First-principles data

At the transition-state theory on r2SCAN+rVV10 level, a single W adatom on 1.5% biaxially tensile-strained Cu(100) (remark: not checked against measurements; functionals disagree on its spin) shows a single-path hopping rate in the most favourable direction at 25 °C of 3.4 s⁻¹, a single-path hopping rate in the most favourable direction at 100 °C of 810 s⁻¹, a single-path hopping rate in the most favourable direction at 250 °C of 420000 s⁻¹ and a single-path hopping rate in the most favourable direction at 400 °C of 1.4e+07 s⁻¹. At the transition-state theory on r2SCAN+rVV10 level, a single Mo adatom on monolayer WSe2 (remark: this method missed its lab check on barriers; only a scale, as the barrier is under 3 kT) shows a single-path hopping rate in the most favourable direction at 25 °C of 1.1e+11 s⁻¹, a single-path hopping rate in the most favourable direction at 100 °C of 1.9e+11 s⁻¹, a single-path hopping rate in the most favourable direction at 250 °C of 3.4e+11 s⁻¹ and a single-path hopping rate in the most favourable direction at 400 °C of 4.7e+11 s⁻¹. According to transition-state theory on rev-vdW-DF2, a single carbon adatom on the clean (001) face of tetragonal W2N isostructural with β-Mo2N (remark: the same calculation in r2SCAN+rVV10 missed its lab check on barriers; the adatom is metastable, as it's lower once it enters or rearranges the surface; the surface is metastable, as it has a lower form) has a single-path hopping rate in the most favourable direction at 25 °C of 1.2e-12 s⁻¹, a single-path hopping rate in the most favourable direction at 100 °C of 1.2e-07 s⁻¹, a single-path hopping rate in the most favourable direction at 250 °C of 0.058 s⁻¹ and a single-path hopping rate in the most favourable direction at 400 °C of 82 s⁻¹. At the transition-state theory on r2SCAN+rVV10 level, a single S atom adsorbed on graphene (remark: this method missed its lab check on barriers) shows a single-path hopping rate in the most favourable direction at 25 °C of 9.2e+07 s⁻¹, a single-path hopping rate in the most favourable direction at 100 °C of 1e+09 s⁻¹, a single-path hopping rate in the most favourable direction at 250 °C of 1.6e+10 s⁻¹ and a single-path hopping rate in the most favourable direction at 400 °C of 7.7e+10 s⁻¹. According to transition-state theory on r2SCAN+rVV10 with PBEsol's prefactor, a single ruthenium adatom on Ta(110) whose surface layer is a quarter Ni (remark: not checked against measurements; the slab's magnetism may be an artefact; the added element's arrangement is assumed) has a single-path hopping rate in the most favourable direction at 25 °C of 5.5e-08 s⁻¹, a single-path hopping rate in the most favourable direction at 100 °C of 0.00051 s⁻¹, a single-path hopping rate in the most favourable direction at 250 °C of 17 s⁻¹ and a single-path hopping rate in the most favourable direction at 400 °C of 5500 s⁻¹. At the transition-state theory on PBEsol level, a single Mo adatom on monolayer h-BN (remark: the same calculation in r2SCAN+rVV10 missed its lab check on barriers; the search for paths was incomplete; the prefactor is assumed, and may be tenfold off; only a scale, as the barrier is under 3 kT) shows a single-path hopping rate in the most favourable direction at 25 °C of 5.7e+12 s⁻¹, a single-path hopping rate in the most favourable direction at 100 °C of 7.3e+12 s⁻¹, a single-path hopping rate in the most favourable direction at 250 °C of 1e+13 s⁻¹ and a single-path hopping rate in the most favourable direction at 400 °C of 1.4e+13 s⁻¹. According to transition-state theory on r2SCAN+rVV10, a single Ge atom adsorbed on clean TiN(100) (remark: this method missed its lab check on barriers) has a single-path hopping rate in the most favourable direction at 25 °C of 0.0028 s⁻¹, a single-path hopping rate in the most favourable direction at 100 °C of 2.7 s⁻¹, a single-path hopping rate in the most favourable direction at 250 °C of 6800 s⁻¹ and a single-path hopping rate in the most favourable direction at 400 °C of 530000 s⁻¹. According to transition-state theory on r2SCAN+rVV10 with PBEsol's prefactor, a single copper adatom on Ru(0001) whose surface layer is a quarter Co (remark: not checked against measurements; the added element's arrangement is assumed) has a single-path hopping rate in the most favourable direction at 25 °C of 1.4e+10 s⁻¹ and a single-path hopping rate in the most favourable direction at 100 °C of 3.8e+10 s⁻¹. At the transition-state theory on r2SCAN+rVV10 level, a single copper adatom on Mo(110) whose surface layer is a quarter Ti (remark: not checked against measurements; the added element's arrangement is assumed) shows a single-path hopping rate in the most favourable direction at 25 °C of 190000 s⁻¹, a single-path hopping rate in the most favourable direction at 100 °C of 4.9e+06 s⁻¹, a single-path hopping rate in the most favourable direction at 250 °C of 2e+08 s⁻¹ and a single-path hopping rate in the most favourable direction at 400 °C of 1.5e+09 s⁻¹. According to transition-state theory on r2SCAN+rVV10, Ru on W(110)-supported pseudomorphic bilayer Pd (one adatom) (remark: not checked against measurements; the adatom is metastable, as it's lower once it enters or rearranges the surface; the added element's arrangement is assumed) has a single-path hopping rate in the most favourable direction at 25 °C of 0.060 s⁻¹, a single-path hopping rate in the most favourable direction at 100 °C of 35 s⁻¹, a single-path hopping rate in the most favourable direction at 250 °C of 49000 s⁻¹ and a single-path hopping rate in the most favourable direction at 400 °C of 2.8e+06 s⁻¹. According to transition-state theory on RPBE with r2SCAN+rVV10's prefactor, Cu on Ir(111)-supported pseudomorphic bilayer Pt (one adatom) (remark: not checked against measurements; the added element's arrangement is assumed) has a single-path hopping rate in the most favourable direction at 25 °C of 1.2e+10 s⁻¹ and a single-path hopping rate in the most favourable direction at 100 °C of 3.6e+10 s⁻¹. According to transition-state theory on PBEsol with r2SCAN+rVV10's prefactor, a chlorine adatom on silver (111) (remark: the same calculation in r2SCAN+rVV10 missed its lab check on barriers; only a scale, as the barrier is under 3 kT) has a single-path hopping rate in the most favourable direction at 100 °C of 1.5e+11 s⁻¹, a single-path hopping rate in the most favourable direction at 250 °C of 3.1e+11 s⁻¹ and a single-path hopping rate in the most favourable direction at 400 °C of 4.7e+11 s⁻¹. According to transition-state theory on RPBE with r2SCAN+rVV10's prefactor, a copper adatom on gold (111) (remark: the same calculation in r2SCAN+rVV10 missed its lab check on barriers) has a single-path hopping rate in the most favourable direction at 25 °C of 5e+10 s⁻¹ and a single-path hopping rate in the most favourable direction at 100 °C of 1.1e+11 s⁻¹. According to transition-state theory on PBEsol, a single Cu adatom on Rh(111) with a quarter monolayer of S (remark: not checked against measurements; the added element's arrangement is assumed) has a single-path hopping rate in the most favourable direction at 25 °C of 5.4e+07 s⁻¹, a single-path hopping rate in the most favourable direction at 100 °C of 4.2e+08 s⁻¹, a single-path hopping rate in the most favourable direction at 250 °C of 4.3e+09 s⁻¹ and a single-path hopping rate in the most favourable direction at 400 °C of 1.6e+10 s⁻¹. According to transition-state theory on PBEsol with r2SCAN+rVV10's prefactor, a single Ir adatom on clean α-Al2O3(0001) (remark: the same calculation in r2SCAN+rVV10 missed its lab check on barriers) has a single-path hopping rate in the most favourable direction at 25 °C of 12 s⁻¹, a single-path hopping rate in the most favourable direction at 100 °C of 2600 s⁻¹, a single-path hopping rate in the most favourable direction at 250 °C of 1.2e+06 s⁻¹ and a single-path hopping rate in the most favourable direction at 400 °C of 3.5e+07 s⁻¹. At the transition-state theory on rev-vdW-DF2 with r2SCAN+rVV10's prefactor level, an individual aluminum atom adsorbed on Si(111) whose outermost atoms are each terminated by one chlorine atom (remark: the same calculation in r2SCAN+rVV10 missed its lab check on barriers; only a scale, as the barrier is under 3 kT) shows a single-path hopping rate in the most favourable direction at 250 °C of 1.4e+11 s⁻¹ and a single-path hopping rate in the most favourable direction at 400 °C of 2.7e+11 s⁻¹. According to transition-state theory on RPBE, Ni adatom on Ni(111), ε_biax = +1.5% (remark: not checked against measurements) has a single-path hopping rate in the most favourable direction at 25 °C of 5.9e+10 s⁻¹. At the transition-state theory on PBEsol with r2SCAN+rVV10's prefactor level, a ruthenium adatom on niobium (110) (remark: the same calculation in r2SCAN+rVV10 missed its lab check on barriers) shows a single-path hopping rate in the most favourable direction at 25 °C of 2800 s⁻¹, a single-path hopping rate in the most favourable direction at 100 °C of 150000 s⁻¹, a single-path hopping rate in the most favourable direction at 250 °C of 1.5e+07 s⁻¹ and a single-path hopping rate in the most favourable direction at 400 °C of 1.9e+08 s⁻¹. According to transition-state theory on rev-vdW-DF2 with r2SCAN+rVV10's prefactor, a single Ag adatom on monolayer MoS2 (remark: the same calculation in r2SCAN+rVV10 missed its lab check on barriers; only a scale, as the barrier is under 3 kT) has a single-path hopping rate in the most favourable direction at 25 °C of 9e+10 s⁻¹, a single-path hopping rate in the most favourable direction at 100 °C of 1.4e+11 s⁻¹, a single-path hopping rate in the most favourable direction at 250 °C of 2.4e+11 s⁻¹ and a single-path hopping rate in the most favourable direction at 400 °C of 3.2e+11 s⁻¹. At the transition-state theory on PBEsol level, a nitrogen adatom on titanium (0001) (remark: the same calculation in r2SCAN+rVV10 missed its lab check on barriers; the program warned about an electronic state) shows a single-path hopping rate in the most favourable direction at 25 °C of 110000 s⁻¹, a single-path hopping rate in the most favourable direction at 100 °C of 4.3e+06 s⁻¹, a single-path hopping rate in the most favourable direction at 250 °C of 2.8e+08 s⁻¹ and a single-path hopping rate in the most favourable direction at 400 °C of 2.9e+09 s⁻¹. At the transition-state theory on RPBE with PBEsol's prefactor level, a ruthenium adatom on palladium (111) (remark: the same calculation in r2SCAN+rVV10 missed its lab check on barriers; the slab's magnetism may be an artefact; only a scale, as the barrier is under 3 kT) shows a single-path hopping rate in the most favourable direction at 250 °C of 2.1e+11 s⁻¹ and a single-path hopping rate in the most favourable direction at 400 °C of 3.7e+11 s⁻¹. At the transition-state theory on PBEsol with r2SCAN+rVV10's prefactor level, a single Al adatom on Al(111) with Ge in a quarter of its top layer (remark: not checked against measurements; the added element's arrangement is assumed) shows a single-path hopping rate in the most favourable direction at 25 °C of 1.2e+11 s⁻¹. According to transition-state theory on PBEsol with r2SCAN+rVV10's prefactor, a single Co adatom on bare α-quartz SiO2(0001), closed by siloxane bridges (remark: the same calculation in r2SCAN+rVV10 missed its lab check on barriers) has a single-path hopping rate in the most favourable direction at 25 °C of 8.2e+10 s⁻¹. According to transition-state theory on r2SCAN+rVV10 with RPBE's prefactor, an isolated Co adatom on Co(0001) with in-surface Si at a concentration of 1/4 ML (remark: not checked against measurements; the added element's arrangement is assumed; only a scale, as the barrier is under 3 kT) has a single-path hopping rate in the most favourable direction at 250 °C of 1.6e+11 s⁻¹ and a single-path hopping rate in the most favourable direction at 400 °C of 3.1e+11 s⁻¹. According to transition-state theory on rev-vdW-DF2, a single Cu atom adsorbed on clean RuO2(110) (remark: the same calculation in r2SCAN+rVV10 missed its lab check on barriers) has a single-path hopping rate in the most favourable direction at 25 °C of 4.2e+07 s⁻¹, a single-path hopping rate in the most favourable direction at 100 °C of 3.9e+08 s⁻¹, a single-path hopping rate in the most favourable direction at 250 °C of 4.9e+09 s⁻¹ and a single-path hopping rate in the most favourable direction at 400 °C of 2e+10 s⁻¹. At the transition-state theory on r2SCAN+rVV10 level, a single Rh adatom on bare wurtzite ZnO(10-10) (remark: this method missed its lab check on barriers) shows a single-path hopping rate in the most favourable direction at 25 °C of 1e+07 s⁻¹, a single-path hopping rate in the most favourable direction at 100 °C of 1.2e+08 s⁻¹, a single-path hopping rate in the most favourable direction at 250 °C of 1.8e+09 s⁻¹ and a single-path hopping rate in the most favourable direction at 400 °C of 8.4e+09 s⁻¹. At the transition-state theory on r2SCAN+rVV10 level, a single P adatom on bare InP(110) (remark: this method missed its lab check on barriers) shows a single-path hopping rate in the most favourable direction at 25 °C of 160 s⁻¹, a single-path hopping rate in the most favourable direction at 100 °C of 23000 s⁻¹, a single-path hopping rate in the most favourable direction at 250 °C of 6.6e+06 s⁻¹ and a single-path hopping rate in the most favourable direction at 400 °C of 1.5e+08 s⁻¹. At the transition-state theory on rev-vdW-DF2 with r2SCAN+rVV10's prefactor level, a single Rh adatom on bare GaN(10-10) (remark: the same calculation in r2SCAN+rVV10 missed its lab check on barriers) shows a single-path hopping rate in the most favourable direction at 25 °C of 1.2e+08 s⁻¹, a single-path hopping rate in the most favourable direction at 100 °C of 8.4e+08 s⁻¹, a single-path hopping rate in the most favourable direction at 250 °C of 7.6e+09 s⁻¹ and a single-path hopping rate in the most favourable direction at 400 °C of 2.6e+10 s⁻¹. At the transition-state theory on r2SCAN+rVV10 level, a single Si adatom on bare NiSi(010), in the setting Pnma, whose b is the shortest axis (remark: this method missed its lab check on barriers; the thin slab distorts; the surface is metastable, as it has a lower form) shows a single-path hopping rate in the most favourable direction at 25 °C of 1.2e-05 s⁻¹, a single-path hopping rate in the most favourable direction at 100 °C of 0.044 s⁻¹, a single-path hopping rate in the most favourable direction at 250 °C of 510 s⁻¹ and a single-path hopping rate in the most favourable direction at 400 °C of 91000 s⁻¹.